Calculated properties

crystal & space group & functional & E$_{f}$ [eV/atom] \\
\hline
Sr$_{2}$TiPtO$_{6}$ & I4/m & RPA@r²SCAN & -2.54 \\
HfS & I4$_{1}$md & LDA & -1.78 \\
Ca$_{3}$AsFBr$_{2}$ & P4/mmm & SevenNet-0 (machine-learned potential) & -2.09 \\
TaTiMo$_{2}$P$_{4}$ & Pmm2 & mBEEF & -0.79 \\
GaInNAs & Pmn2$_{1}$ & rev-vdW-DF2 & -0.15 \\
Mo3WO12 & P1 & r2SCAN & -2.13 \\
BeZn$_{2}$O$_{3}$ & Imm2 & SCAN+rVV10 & -2.09 \\
MgHg$_{6}$Se$_{5}$Te$_{2}$ & R3m & N12 & -0.24 \\